First-principles data

Calculations on ScCdIn2 [P4/mmm, no. 123] with DFT (PBEsol) yield a volume of 21.1 Å³/atom.
Calculations on Al4PAsSb2 [I-42m] with DD-r2SCANH yield a calculated direct band gap of 1.743 eV.
Calculations on Sn2Ge3Se2Te3 [Imm2, no. 44] (-1.5% uniaxial deformation along [001]) with PET-OMat-S (machine-learned potential) yield a volume of 28.3 Å³/atom.
With DFT (r2SCAN), we obtain for Cs2InCl5 [P4/mmm, no. 123] a volume of 36.1 Å³/atom.
Calculations on K2Li2TiSe4 [C222, no. 21] with DFT (PBEsol) yield a strong optical absorption onset E_onset at 10 μm⁻¹ of 2.447 eV, a reflectivity R(λ = 589 nm) of 23.06 %, a n(589 nm) of 2.842, a 589 nm extinction coefficient of 0.122, a n(193 nm) of 1.965 and a 193 nm extinction coefficient of 1.274.
With HISS+SOC, we obtain for Hf3GeO8 [I-42m, no. 121] (in the Hf3SiO8 lattice) a second-order elastic constant C33 of 414.1 GPa, a second-order elastic constant C44 of 29.97 GPa, a Poisson's ratio νH in the Hill approximation of 0.378, a longitudinal sound velocity vl (polycrystalline) of 6.081 km s⁻¹, a S-wave velocity of the polycrystalline material of 2.692 km s⁻¹ and a Debye temperature derived from elastic moduli of 413.9 K.
Calculations on RbMgCuTe2 [I-4m2] (+3% uniaxial strain along [110], other dimensions held) with DFT (r2SCAN) yield a calculated direct band gap of 2.038 eV.
Calculations on BaSn2Te3 [P-3m1, no. 164] (uniaxial ε_[0001] = +2.4%, ε⊥ = 0) with PBE0 yield a calculated energy gap of 1.42 eV.